First-principles data

amorphous InGaZnO4 of low density (5.24 g/cm³), Ga atom (bonded to 4 O; 3.41 Å from the defect) at interstitial H (charge -1; as a hydroxyl; nearest metals Zn at 2.5 Å, In at 2.7 Å, In at 2.7 Å, Zn at 3.1 Å and In at 3.3 Å) / HSE06 on r2SCAN geometries (remark: such values missed their lab check; a learned potential made the glass; it may ionize in a larger cell; metals trap two of the electrons, and in HSE06 such forms are almost never as stable as charge +1; includes a lasting rearrangement of the glass) / nuclear quadrupole coupling constant C_Q of ⁷¹Ga -17.1 MHz